Simulation summary

NiSi (space group Pnma, no. 62), B_i center, most stable position, B coordination: 4 Si + 6 Ni, B precursor: B2H6, by-product: H2 by RPBE on rescaled r²SCAN geometries (remark: not checked against measurements) => solution energy (without zero-point energy) 2.14 eV, solution energy (with zero-point energy from r2SCAN) 1.80 eV
TaSi2 (space group P6_222, no. 180), Na_Ta center by PBEsol on r²SCAN geometries (remark: not checked against measurements) => solution energy (against bulk Na and bulk Ta) 3.84 eV
non-crystalline silicon oxycarbide containing 9 atom % C but no H (simulation cell Si42C10O64), one He atom, deepest energy well in a single cell, centered 3.03 Å from the closest atom of the undisturbed matrix, with a closest contact of 3.03 Å between He and O by r²SCAN on r²SCAN+rVV10 geometries (remark: not checked against measurements; the glass is a bond-switching model) => solution energy (from the free gas, negative if bound) 0.00 eV
additional ruthenium atom in the amorphous Zr2Al2O7 matrix, net charge -1, Fermi energy at midgap, cell average over ground-state sites by PBEsol on r²SCAN geometries (remark: not checked against measurements; a learned potential made the glass) => solution energy (against bulk Ru) 4.84 eV, solution energy (against a free Ru atom) -2.92 eV
a-SiBCN containing 8 at.% H (Si28B24N54C8H10 cell), one CO molecule, deepest energy well in a single cell, centered 2.75 Å from the closest atom of the undisturbed matrix, with a closest contact of 2.05 Å between C and Si by PBE0-D3(BJ) on r²SCAN+rVV10 geometries (remark: not checked against measurements; the glass is a bond-switching model; bonds of the glass change; for the intact gas, which may also react with the glass; counted from a lower form of the glass) => solution energy (from the free gas, negative if bound) -0.58 eV
low-density SiO2 glass, one triplet O2 molecule, lowest-energy site in one cell, centered 3.13 Å from the nearest atom of the pristine glass, shortest O–O contact 3.13 Å by rev-vdW-DF2 on r²SCAN+rVV10 geometries (remark: not checked against measurements; the glass is a bond-switching model; the search can miss sites where the gas takes an electron or reacts) => solution energy (from the free gas, negative if bound) -0.22 eV
TaC (space group Fm-3m), H trapped at a vacancy of Ta, H next to 1 C, including the vacancy's formation, H taken from H2 gas, removed Ta referred to the pure element by DFT-r2SCAN (remark: not checked against measurements) => solution energy (without zero-point energy) 3.69 eV, solution energy (with zero-point energy) 3.81 eV
borosilicate glass with four B for every 15 Si, containing one interstitial Mo atom, net charge +2, Fermi energy at midgap, cell average over ground-state sites by r²SCAN+rVV10 on r²SCAN geometries (remark: not checked against measurements; the glass is a bond-switching model) => solution energy (against bulk Mo) 5.46 eV, solution energy (against a free Mo atom) -0.53 eV
Sb interstitial in hydrogenated amorphous silicon nitride (a-SiN:H, 20 at.% H), net charge -1, Fermi energy at midgap, cell average over ground-state sites by DFT-r2SCAN (remark: not checked against measurements; the glass is a bond-switching model; the guest binds to a flaw of the glass in some cells) => solution energy (against bulk Sb) 1.72 eV, solution energy (against a free Sb atom) -0.82 eV
additional aluminum atom in the amorphous Nb2O5 matrix, net charge +3, Fermi energy at midgap, cell average over ground-state sites by DFT-r2SCAN (remark: not checked against measurements; a learned potential made the glass) => solution energy (against bulk Al) -6.72 eV, solution energy (against a free Al atom) -10.30 eV
OSG (SiCOH) with one methyl group per three Si atoms (modeled as Si30C10O55H30), one H2O molecule, deepest energy well in a single cell, centered 2.59 Å from the closest atom of the undisturbed matrix, with a closest contact of 2.01 Å between H and O by r²SCAN on r²SCAN+rVV10 geometries (remark: not checked against measurements; the glass is a bond-switching model) => solution energy (from the free gas, negative if bound) -0.41 eV
Ta2N (space group P-31m, no. 162), Mn_Ta center by DFT-r2SCAN (remark: not checked against measurements) => solution energy (against bulk Mn and bulk Ta) 1.22 eV